Calculated properties

Compound & Case & Method & Remark & Result \\
\hline
C adlayer on the mixed N/Ti-terminated TiN(100) surface & lateral cell area: 1.07 nm² & rev-vdW-DF2 & not checked against measurements; the surface itself rearranges & mean formation energy per adsorbate (5.6 per nm², against CH4(g) and H2(g)) 3.34 eV; mean formation energy per adsorbate (9.3 per nm², against CH4(g) and H2(g)) 3.48 eV; mean formation energy per adsorbate (11.2 per nm², against CH4(g) and H2(g)) 3.59 eV \\
Si-terminated RhSi(011) surface (MnP type, axes b < a < c) with adsorbed N atoms & lateral cell area: 1.58 nm² & rev-vdW-DF2 & not checked against measurements; the surface itself rearranges; at best metastable in rev-vdW-DF2 & mean formation energy per adsorbate (13.9 per nm², against N2(g)) 0.72 eV \\
adlayer of TiCp on Si-terminated C54-TiSi2(111) & lateral cell area: 1.82 nm² & RPBE//rev-vdW-DF2 & not checked against measurements & mean formation energy per adsorbate (3.9 per nm², against Ti(s), CH4(g) and H2(g)) 5.44 eV \\
N(CH$_3$)$_2$ overlayer on CsCl-structured RuSi(110) with both Ru and Si exposed & lateral cell area: 0.97 nm² & rev-vdW-DF2 & not checked against measurements; the surface itself rearranges; a forced packing, past saturation & mean formation energy per adsorbate (7.2 per nm², against CH4(g), NH3(g) and H2(g)) 2.82 eV \\
an adlayer of acac on Ni(111) & 1.32 nm² cell, acac: acetylacetonate & r2SCAN+rVV10//rev-vdW-DF2 & not checked against measurements; its magnetic state may differ from rev-vdW-DF2's & mean formation energy per adsorbate (2.3 per nm², against CH4(g), H2O(g) and H2(g)) 4.50 eV; mean formation energy per adsorbate (3.0 per nm², against CH4(g), H2O(g) and H2(g)) 4.74 eV; mean formation energy per adsorbate (3.8 per nm², against CH4(g), H2O(g) and H2(g)) 5.07 eV; mean formation energy per adsorbate (4.5 per nm², against CH4(g), H2O(g) and H2(g)) 5.33 eV \\
adlayer of Cp on Al/Sc-terminated Al$_3$Sc(111) & lateral cell area: 1.16 nm² & RPBE//rev-vdW-DF2 & not checked against measurements; at best metastable in rev-vdW-DF2; a forced packing, past saturation & mean formation energy per adsorbate (4.3 per nm², against CH4(g) and H2(g)) 7.15 eV \\
SiCl-covered Si-terminated Mo$_3$Si(110) & lateral cell area: 1.35 nm² & optB88-vdW//rev-vdW-DF2 & not checked against measurements & mean formation energy per adsorbate (9.6 per nm², against SiH4(g), HCl(g) and H2(g)) -1.11 eV; mean formation energy per adsorbate (11.8 per nm², against SiH4(g), HCl(g) and H2(g)) -0.91 eV \\
(CH$_3$)$_3$CN overlayer on tetragonal WSi$_2$(112) with Si termination & lateral cell area: 1.24 nm² & r2SCAN+rVV10//rev-vdW-DF2 & not checked against measurements & mean formation energy per adsorbate (0.8 per nm², against CH4(g), NH3(g) and H2(g)) 2.09 eV; mean formation energy per adsorbate (1.6 per nm², against CH4(g), NH3(g) and H2(g)) 2.10 eV; mean formation energy per adsorbate (2.4 per nm², against CH4(g), NH3(g) and H2(g)) 2.31 eV; mean formation energy per adsorbate (3.2 per nm², against CH4(g), NH3(g) and H2(g)) 2.42 eV; mean formation energy per adsorbate (4.0 per nm², against CH4(g), NH3(g) and H2(g)) 2.78 eV \\